1. amorphous InGaZnO4 with 6.9 OH per 100 Å² of surface, inhibitor layer of butanethiol (bound by BuSH + OH* → C4H9S* + H2O), 1.16 nm² cell: r2SCAN+rVV10 (remark: this method missed its lab check on layers' densities and losses; one patch of a glass that a learned potential made; the slab has a lower form) reaction energy per added molecule (from 0 to 0.9 per nm²) -0.80 eV, reaction energy per added molecule (from 0.9 to 1.7 per nm²) -0.59 eV, reaction energy per added molecule (from 1.7 to 2.6 per nm²) -0.56 eV, reaction energy per added molecule (from 2.6 to 3.4 per nm²) -0.54 eV, reaction energy per added molecule (from 3.4 to 4.3 per nm²) -0.18 eV, reaction energy per added molecule (from 4.3 to 5.2 per nm²) -0.11 eV
2. decomposition of adsorbed COH to adsorbed OH and adsorbed atomic carbon over the Si-terminated (011) surface of MnP-structured RhSi (lattice constants b < a < c): harmonic transition-state theory on optB88-vdW//rev-vdW-DF2 (remark: the same calculation in rev-vdW-DF2 missed its lab check on barriers) log10 of the forward rate constant in s⁻¹ (200 °C) 3.1, log10 of the forward rate constant in s⁻¹ (300 °C) 4.7, log10 of the forward rate constant in s⁻¹ (400 °C) 5.9, log10 of the backward rate constant in s⁻¹ (300 °C, per site at unit coverages) -4.4
3. perovskite SrTiO3:La,Al (4 La_Sr + 4 Al_Ti per 8 f.u.), one quasi-random cell, stress-free, space group Cc, pseudocubic axes a ≤ b ≤ c, single domain at 0 K and fixed strain: DFT (LDA) (remark: the same calculation in r2SCAN+rVV10 missed its lab check; omits the quantum motion that keeps real SrTiO3 non-polar) permittivity between fields of ±1 MV/cm (along a) 40.9, polarization induced by 1 MV/cm (along a, in the stiffer sense) 3.53 μC/cm², energy density stored at 1 MV/cm (along a, in the stiffer sense) 1.76 J/cm³, polarization induced by 1 MV/cm (along a, in the softer sense) 3.54 μC/cm², energy density stored at 1 MV/cm (along a, in the softer sense) 1.77 J/cm³
4. one Si adatom on TiN(111) fully covered with NH at the bulk-continuation N sites: RPBE (remark: not checked against measurements; an idealized termination) adsorption energy from the free atom (negative if bound) -3.909 eV
5. gaseous GeMeBr, name: bromo(methyl)germanium: r2SCAN-D4//ωB97X-D3(BJ) (remark: not checked against measurements) vertical ionization energy 8.80 eV, adiabatic ionization energy 8.50 eV, vertical electron affinity 1.05 eV, adiabatic electron affinity 1.23 eV, anion vertical detachment energy 1.36 eV
6. β-Ga2O3 (space group C2/m) doped with 1.6×10²¹ cm⁻³ Ta (4.17% substitution on the Ga sublattice), periodic array of neutral dopants, site beside 6 O, at the undoped r2SCAN lattice, no spin-orbit coupling: DFT-r2SCAN (remark: not checked against measurements) Fermi level above the conduction band edge 1.336 eV
7. freestanding (100)-oriented ZrO2 thin film 5 cation layers thick, cut from the ferroelectric orthorhombic Pca2_1 phase, polar axis c, bare: one-shot HSE06 on r2SCAN+rVV10 orbitals and geometries (remark: not checked against measurements; it may have no barrier to the lower form; only metastable) surface energy (mean of both faces) 1.36 J/m2, energy relative to the bulk monoclinic (P21/c) phase 499.4 meV per cation
8. adsorbed Fe monomer on graphene: transition-state theory on PBEsol with r2SCAN+rVV10's prefactor (remark: the same calculation in r2SCAN+rVV10 missed its lab check on barriers; assumes that the spin changes freely along the path; functionals disagree on its spin) rate per path of hopping in the easiest direction (25 °C) 0.066 s⁻¹, rate per path of hopping in the easiest direction (100 °C) 34 s⁻¹, rate per path of hopping in the easiest direction (250 °C) 42000 s⁻¹, rate per path of hopping in the easiest direction (400 °C) 2.2e+06 s⁻¹
9. dinickel silicide [Pnma], Ge(Ni) defect, the 4c Ni site whose nearest neighbor is Si at 2.29 Å: LAK + defect scattering theory (remark: not checked against measurements) residual resistivity in the dilute limit (averaged over directions) 20.1 μΩ cm per at.%
10. Y-doped rutile TiO2 with 1 Y replacing Ti and 1 interstitial H per 16 formula units, lowest arrangement found, stress-free, space group P1: r2SCAN+rVV10 (remark: not checked against measurements; the rutile cell can't hold a distortion that may lower it) theoretical band gap 2.30 eV
11. amorphous indium gallium zinc oxide with an atomic ratio of In:Ga:Zn = 5:1:6, Zn atom (bonded to 4 O at 1.90 to 2.06 Å) (the lower in coupling of 2 such), defect-free, quenched sample 2: HSE06 on r2SCAN geometries (remark: such values missed their lab check; a learned potential made the glass) quadrupole coupling C_Q of ⁶⁷Zn -14.7 MHz
12. alpha-quartz silica [P3_221], N(O) defect: DD-RSH-CAM (remark: this method missed its lab check) highest stable charge 1 e, lowest stable charge -1 e
13. Si0.5Ge0.5(100)-2×1 passivated with one chlorine atom per dimer atom, recoil ejection of GeCl from the surface, kick along the outward normal to the group GeCl as a whole, which has 2 Ge-Ge and 1 Ge-Si bonds to the surface and whose Ge lies 2.05 Å below the highest atom, 1.22 nm² cell at 0 K, one trajectory after a recoil of 7.011 eV: r2SCAN molecular dynamics magnetic moment within the GeCl's atomic spheres (at 15.48 fs) 0.00 μB, magnetic moment within the GeCl's atomic spheres (at 31.81 fs) 0.00 μB, magnetic moment within the GeCl's atomic spheres (at 50.45 fs) 0.22 μB, magnetic moment within the GeCl's atomic spheres (at 76.58 fs) 0.11 μB, magnetic moment within the GeCl's atomic spheres (at 100.43 fs) 0.00 μB, magnetic moment within the GeCl's atomic spheres (at 132.23 fs) 0.00 μB
14. reaction 2 Ni(tmeda)Cl2(g) + 7 Al(CH3)3(g) → Ni2Al3(s) + 4 Al(CH3)2Cl(g) + 2 tmeda(g) + 13 CH3(g), tmeda: tetramethylethylenediamine: ωB97M(2) with measured sublimation enthalpies and rev-vdW-DF2's formation energy of the solid (remark: the same calculation in ωB97M-V missed its lab check) reaction enthalpy at 298 K 17.80 eV
15. the aqueous cleavage of the Si-Si bond of SiH(SiH3)(OH)-SiH3 (a cluster model of silicon) by OH⁻, 3 further explicit waters, etchant at 1 mol/L, associative path: DLPNO-CCSD(T)/CBS//B3LYP-D4 plus ωB97M-V/SMD solvation (remark: this method missed its lab check) Gibbs energy of the reactant complex relative to the separated reactants (25 °C) -17.6 kJ/mol, Gibbs energy of the first transition state relative to the separated reactants (Si-O forms, 25 °C) 40.8 kJ/mol, Gibbs energy of the first intermediate relative to the separated reactants (adduct, 25 °C) 19.2 kJ/mol, Gibbs energy of the second transition state relative to the separated reactants (Si-Si breaks, 25 °C) 20.7 kJ/mol, Gibbs energy of the second intermediate relative to the separated reactants (with the bond broken and a new group on the center, 25 °C) 1.0 kJ/mol, Gibbs energy of the third transition state relative to the separated reactants (H transfer, 25 °C) 6.4 kJ/mol
16. pristine RuAl(110), surface Al atom (bonded to 6 Ru and 4 Al, and to Cl of the adsorbate; level with the adsorbate-free surface's top heavy atom) beside reacted BCl3 (split into BCl2 (on Ru) and Cl (on Al and Ru)), coverage 1.00 per nm²: r2SCAN ΔSCF on r2SCAN+rVV10 geometries (remark: its lab check passed, but had no case like this; other products may be lower) core-level Al 2p3/2 binding-energy shift (relative to the substrate's own line) 0.95 eV, initial-state part of the Al 2p3/2 shift (relative to the substrate's own line) 1.01 eV, final-state (screening) part of the Al 2p3/2 shift (relative to the substrate's own line) -0.06 eV